AlSiCN (P3m1) was studied in LDA, where its calculated band gap equals 3.3 eV.